Calculated properties

Ba8RhAu4 (R-3m), Pt substituting for Au (site 1 of 2), 1 in 8 by hybrid DFT (HSE06) -> electronic DOS in a window of about ±0.4 eV centered on the Fermi energy 0.623 states/eV per atom
Al2Cu2Ag3 (R3m, no. 160) by rev-vdW-DF2 -> electronic DOS in a window of about ±0.4 eV centered on the Fermi energy 0.292 states/eV per atom
TiMnCoPt (F-43m), Sc substituting for Ti, 1 in 8 by DFT (PBEsol) -> electronic DOS in a window of about ±0.4 eV centered on the Fermi energy 0.851 states/eV per atom, spin polarisation near the Fermi level -10.72 %, net magnetic moment of the simulation cell (spin only) 42.44 μ_B, largest single-site spin moment (m_max) 3.545 μ_B
A15 V3Ge (Pm-3n), Cr substituting for Ge, 25% Cr by DFT (PBEsol) -> electronic DOS in a window of about ±0.4 eV centered on the Fermi energy 1.070 states/eV per atom
Al7Cu2Y2Ca (C2/m, no. 12), neutral missing Y atom (V(Y)), calculated in a cell of 36 atoms by DFT (PBEsol) -> electronic DOS in a window of about ±0.4 eV centered on the Fermi energy 0.401 states/eV per atom
cubic Laves phase Cr2Nb, Ge incorporated on the Cr sublattice (Ge(Cr)), 1 out of 16 by DFT (r2SCAN) -> electronic DOS in a window of about ±0.4 eV centered on the Fermi energy 0.901 states/eV per atom
AuCoIr2La6 (R3, no. 146) by BEEF-vdW -> electronic DOS in a window of about ±0.4 eV centered on the Fermi energy 0.839 states/eV per atom
HfZr3NbN5 (R3m) by hybrid DFT (HSE06) -> electronic DOS in a window of about ±0.4 eV centered on the Fermi energy 0.281 states/eV per atom